Computed values

At the transition-state theory on r2SCAN+rVV10 level, MoCl5 adsorbed on a full inhibitor layer of butanoic acid (bound by nPrCOOH → C4H7O2* + ½ H2; 5.6 per nm²), less one molecule per cell, on bare (100) face of TiN (1.78 nm² supercell) (remark: not checked against measurements; it binds more strongly between the inhibitors; the adsorbed precursor is ionized, so this holds only at about one per cell; with estimated vibrations) shows a log10 A (s⁻¹), molecular desorption, 400 °C of 16.8.

At the transition-state theory on r2SCAN+rVV10 level, H2 adsorbed on β-Si3N4(0001) with 6.0 OH and 6.0 NH per nm², carrying the product of Mo(cht)(CO)3 → Mo(cht)(CO)2* + CO (1.50 nm² supercell) (remark: not checked against measurements; the precursor's own reaction is doubtful; the slab has a lower form) shows a log10 A (s⁻¹), molecular desorption, 250 °C of 12.7, a log10(k<sub>des</sub>/s⁻¹) for molecular desorption at 150 °C of 12.9, a log10(k<sub>des</sub>/s⁻¹) for molecular desorption at 250 °C of 12.9, a log10(k<sub>des</sub>/s⁻¹) for molecular desorption at 350 °C of 12.8 and a log10(k<sub>des</sub>/s⁻¹) for molecular desorption at 450 °C of 12.8.

At the transition-state theory on r2SCAN+rVV10 level, H2 adsorbed on AlN(0001), with NH2 on three in four of the top Al atoms and NH3 on the rest, carrying the product of Mo(cht)(CO)3 → Mo(cht)(CO)2* + CO (1.00 nm² supercell) (remark: not checked against measurements; the polar slab has an unscreened field) shows a log10 A (s⁻¹), molecular desorption, 250 °C of 12.4, a log10(k<sub>des</sub>/s⁻¹) for molecular desorption at 150 °C of 12.4, a log10(k<sub>des</sub>/s⁻¹) for molecular desorption at 250 °C of 12.4, a log10(k<sub>des</sub>/s⁻¹) for molecular desorption at 350 °C of 12.4 and a log10(k<sub>des</sub>/s⁻¹) for molecular desorption at 450 °C of 12.4.

According to transition-state theory on r2SCAN+rVV10, H2 adsorbed on a full inhibitor layer of 3-hexyne (bound by hexyne + H* → C6H11*; 2.8 per nm²) on (0001) surface of wurtzite CoO bearing 5.7 bridging OH groups per square nanometre, representing cobalt native oxide (1.40 nm² supercell) (remark: this method missed its lab check on layers' densities and losses) has a log10 A (s⁻¹), molecular desorption, 250 °C of 11.1, a log10(k<sub>des</sub>/s⁻¹) for molecular desorption at 150 °C of 11.7, a log10(k<sub>des</sub>/s⁻¹) for molecular desorption at 250 °C of 11.6, a log10(k<sub>des</sub>/s⁻¹) for molecular desorption at 350 °C of 11.5 and a log10(k<sub>des</sub>/s⁻¹) for molecular desorption at 450 °C of 11.4.

At the transition-state theory on r2SCAN+rVV10 level, Hf(NO3)4 adsorbed on a full inhibitor layer of acetylacetone (enol) (bound by Hacac + OH* → C5H7O2* + H2O; 3.3 per nm²) on amorphous HfO<sub>2</sub> with 6.7 OH/nm² (1.19 nm² supercell) (remark: not checked against measurements; one patch of a glass that a learned potential made; with estimated vibrations) shows a log10 A (s⁻¹), molecular desorption, 250 °C of 17.7.

According to transition-state theory on r2SCAN+rVV10, H2 adsorbed on a full inhibitor layer of butanethiol (bound by BuSH → C4H9S* + ½ H2; 5.4 per nm²) on Pt (111), bare (1.67 nm² supercell) (remark: this method missed its lab check on layers' densities and losses; the reference surface relaxed to a lower form) has a log10 A (s⁻¹), molecular desorption, 250 °C of 10.8, a log10(k<sub>des</sub>/s⁻¹) for molecular desorption at 150 °C of 11.6, a log10(k<sub>des</sub>/s⁻¹) for molecular desorption at 250 °C of 11.5, a log10(k<sub>des</sub>/s⁻¹) for molecular desorption at 350 °C of 11.3 and a log10(k<sub>des</sub>/s⁻¹) for molecular desorption at 450 °C of 11.2.

According to transition-state theory on r2SCAN+rVV10, bis(acetylacetonato)dioxomolybdenum adsorbed on a full inhibitor layer of bis(dimethylamino)dimethylsilane (bound by SiMe2(NMe2)2 → SiC4H12N* + C2H6N*; 1.3 per nm²) on W (110), bare (1.48 nm² supercell) (remark: not checked against measurements; the inhibitors move aside, over an unknown barrier; with estimated vibrations) has a log10 A (s⁻¹), molecular desorption, 250 °C of 22.9.

At the transition-state theory on r2SCAN+rVV10 level, H2 adsorbed on hydroxylated monoclinic ZrO2(-111), with 4.5 bridging OH per nm², carrying the product of O-H* + RuCpEt(CO)2 → O-RuEt(CO)2* + CpH (1.33 nm² supercell) (remark: not checked against measurements; the reference surface relaxed to a lower form) shows a log10 A (s⁻¹), molecular desorption, 250 °C of 12.6, a log10(k<sub>des</sub>/s⁻¹) for molecular desorption at 150 °C of 12.7, a log10(k<sub>des</sub>/s⁻¹) for molecular desorption at 250 °C of 12.7, a log10(k<sub>des</sub>/s⁻¹) for molecular desorption at 350 °C of 12.6 and a log10(k<sub>des</sub>/s⁻¹) for molecular desorption at 450 °C of 12.6.

According to transition-state theory on r2SCAN+rVV10, H2 adsorbed on Cu2O(100) with 5.6 bridging OH per nm² (a model of copper's native oxide), carrying the product of O-H* + RuCpEt(CO)2 → O-RuEt(CO)2* + CpH (1.43 nm² cell) (remark: not checked against measurements; the precursor's own reaction is doubtful) has a log10 A (s⁻¹), molecular desorption, 250 °C of 12.7, a log10(k<sub>des</sub>/s⁻¹) for molecular desorption at 150 °C of 12.7, a log10(k<sub>des</sub>/s⁻¹) for molecular desorption at 250 °C of 12.7, a log10(k<sub>des</sub>/s⁻¹) for molecular desorption at 350 °C of 12.7 and a log10(k<sub>des</sub>/s⁻¹) for molecular desorption at 450 °C of 12.7.